Simulation summary

[PBEsol on HSE06 geometries] monoclinic hafnia, Ca-Cu pair (Ca(Hf)–Cu(i)), charge 0, spin 1/2, about C1 symmetry, nucleus: O with 1 Cu at 1.94 Å and 3 Hf at 2.15 to 2.21 Å, 1.94 Å from the atom with the most spin: Fermi contact hyperfine coupling a_iso of ¹⁷O = -37.1 MHz, electron–nuclear dipolar coupling constant T for ¹⁷O (A∥ = A_iso + 2T) = -17.9 MHz, ¹⁷O quadrupole coupling constant = -3.50 MHz, site spin magnetisation (Voronoi-cell integration) = 0.107 electrons